Calculated properties

MACE-MPA-0 (machine-learned potential) run on MoSi4C5 (space group P3m1), +1.5% axial strain in the [0001] direction finished: total energy per atom referenced to zero strain = 2.935 meV atom⁻¹, σ (uniaxial, tension positive) = 5.797 GPa
GGA-PBE run on GaAlSb2 (space group C2/m), -1% biaxial strain in the (001) plane (remark: doubtful) finished: total energy per atom referenced to zero strain = 1.926 meV atom⁻¹
MACE-MPA-0 (machine-learned potential) run on Ga7P6As (space group Imm2), -1% axial strain in the [100] direction finished: total energy per atom referenced to zero strain = 0.744 meV atom⁻¹, σ (uniaxial, tension positive) = -1.127 GPa
GGA-PBE run on ordered Ta2Se0.5Te0.5, 2D sheet, uniaxially strained in-plane by +2.25%, normal to a shortest lattice vector, remaining dimensions unchanged finished: total energy per atom referenced to zero strain = 4.347 meV atom⁻¹, σ2D (uniaxial, tensile positive) = 3.363 N/m
GGA-PBEsol run on WZ InP, (0001) biaxial strain, ε = -1% finished: total energy per atom referenced to zero strain = 2.642 meV atom⁻¹, avg. in-plane stress (+ = tension) = -1.471 GPa
MACE-MPA-0 (machine-learned potential) run on FeCoB (space group Fmmm), (100) biaxial strain, ε = +0.8% finished: total energy per atom referenced to zero strain = 1.614 meV atom⁻¹, avg. in-plane stress (+ = tension) = 3.586 GPa
CHGNet 0.3.0 (machine-learned potential) run on NaLiMn3O6 (space group C2), +2% axial strain in the [100] direction finished: total energy per atom referenced to zero strain = 1.709 meV atom⁻¹, σ (uniaxial, tension positive) = 2.479 GPa
GGA-PBEsol run on ordered WGe0.5Si1.5 (space group Amm2), (100) biaxial strain, ε = -3% finished: total energy per atom referenced to zero strain = 49.79 meV atom⁻¹, avg. in-plane stress (+ = tension) = -20.31 GPa
PET-OMat-S (machine-learned potential) run on Cd3Mg4S4Se3 (space group R3m), (11-20) biaxial strain, ε = +1.2% finished: total energy per atom referenced to zero strain = 1.918 meV atom⁻¹, avg. in-plane stress (+ = tension) = 0.977 GPa
SevenNet-l3i5 (machine-learned potential) run on ordered AlAs0.4Sb0.6 (space group I-4m2), (001) biaxial strain, ε = +1.5% finished: total energy per atom referenced to zero strain = 2.536 meV atom⁻¹, avg. in-plane stress (+ = tension) = 0.960 GPa
GGA-PBEsol run on Mg2GeSiO6 (space group Cc), (010) biaxial strain, ε = -1.2% finished: total energy per atom referenced to zero strain = 2.473 meV atom⁻¹, avg. in-plane stress (+ = tension) = -2.878 GPa
SevenNet-0+D3(BJ) (machine-learned potential) run on In3GaTe2Se2 (space group P3m1), +0.5% axial strain in the [1-100] direction finished: total energy per atom referenced to zero strain = 0.091 meV atom⁻¹, σ (uniaxial, tension positive) = 0.189 GPa